First-principles data

Task: estimate the r²SCAN result for tetragonal Au₄In₃ intermetallic (No. 139).
Answer: partial DOS of Au 5d states at EF per eV and Au atom 0.070, partial DOS of In 5s states at EF per eV and In atom 0.12 and partial DOS of In 5p states at EF per eV and In atom 0.27

Task: estimate the r²SCAN result for monoclinic Ba₇RhAu₃ intermetallic (No. 8).
Answer: EFG Vzz (Rh) 4.41 ×10²¹ V/m² and EFG asymmetry (Rh) 0.55